We ran DFT-r2SCAN on PtRh5TaTi (Pmm2, no. 25) (on the lattice of TiTaCo5Pt) and found that its bulk modulus K is 578 GPa. We ran PET-MAD-S 1.6+D3(BJ) (machine-learned potential) on AgAu2FrK2Sb2 (C2/m, no. 12) and found that its bulk modulus K is 23 GPa. When Ac2HfN2O2 (I4/mmm) is calculated with DFT-PBEsol, the bulk modulus K is 158 GPa. We ran MACE-MPA-0 (machine-learned potential) on CaAg6Ga2 (P4/mmm) (remark: doubtful: it relaxed to a cell whose proportions differ from the given one's by over 8%) and found that its bulk modulus K is 57 GPa. When ScWN3 (Pmc21) is calculated with DFT-PBEsol, the bulk modulus K is 188 GPa. When C2OTi3 (C2/m, no. 12) is calculated with MACE-MPA-0 (machine-learned potential), the bulk modulus K is 251 GPa. When Cu3Mg3P4 (P-43m, no. 215) is calculated with PET-OMat-S (machine-learned potential), the bulk modulus K is 75 GPa. We ran Stillinger-Weber (force field) on S3Te4Zn7 (R3m, no. 160) and found that its bulk modulus K is 92 GPa.